Simulation summary

crystal & symmetry & method & result \\
\hline
tetragonal Zr$_3$Pd$_4$P$_4$ & I$\bar{4}$2m, No. 121 & PBEsol & density of states within about 0.4 eV of the Fermi level 0.323 states/eV per atom \\
orthorhombic Hf$_3$Rh$_5$ & Pbam, No. 55 & HSE06 & density of states within about 0.4 eV of the Fermi level 0.317 states/eV per atom; shear modulus (Hill average) 72.48 GPa; Young's modulus (Hill average) 194.9 GPa; Poisson's ratio (Hill average) 0.344; longitudinal speed of sound in a polycrystal 4.747 km/s; transverse speed of sound in a polycrystal 2.312 km/s \\